Computed values

According to GGA-PBE, the (11-20) surface of RuIr [R-3m] (5.4 Å film) has a workfunction of 4.77 eV.
At the GGA-PBE level, the (10-10) surface of BiPd [P63/mmc] (7.4 Å film) shows a workfunction of 4.31 eV.
At the LDA level, a (11-20) film of MgAl2 (about 7 Å thick ({110} on the underlying cubic axes)) shows a workfunction of 3.79 eV.
According to r²SCAN+SOC, AgAl(11$\bar{2}$0) surface [R$\bar{3}$m, no. 166] (7.4 Å thick) has a workfunction of 4.41 eV.
At the GGA-PBEsol level, a (10$\bar{1}$0) slab of tantalum hemicarbide (ca. 8 Å thick) shows a workfunction of 3.78 eV.
At the r²SCAN level, TaW$_2$C$_3$(11$\bar{2}$0) surface [P$\bar{6}$m2, no. 187] (5.9 Å thick) shows a workfunction of 4.46 eV.
According to r²SCAN+D3(BJ), an atomically thin sheet of orthorhombic silver(II) fluoride (2 monolayers) has a workfunction of 6.98 eV.
According to r²SCAN+D3(BJ)-ATM, an atomically thin sheet of MoReS$_4$ [Pm, no. 6] (2 monolayers) has a workfunction of 4.55 eV.